First-principles data

When the band of the bend of SH bonded to Hf (mixed with the torsion of OH bonded to Si; one mode per cell) at the reacting site after the step O-HfCl3* + H2S → O-HfCl2(SH)* + HCl (earlier: HfCl4 binds at O-H and loses Cl as HCl) on alpha-cristobalite SiO2 (101) surface carrying 4.9 × 10¹⁴ single silanols/cm² (1.6 nm² cell) is calculated with r2SCAN+rVV10 (remark: the product may have lower forms), the fraction of the band's vibrational character from the assigned motion is 75 %.
We ran r2SCAN+rVV10 on the band of the rock of CH2 bonded to C and N (mixed with the rock of CH3 bonded to C; rock of CH3 bonded to N; the higher in wavenumber of 2 such; one mode per cell) at the reacting site after the step O-H* + Hf(NEtMe)4 → O-Hf(NEtMe)3* + HNEtMe on Si(100)-(2×1):H,OH (one of each per dimer, OH at the same end of every dimer in a row) (1.2 nm² cell) (remark: the product may have lower forms) and found that its fraction of the band's vibrational character from the assigned motion is 33 %.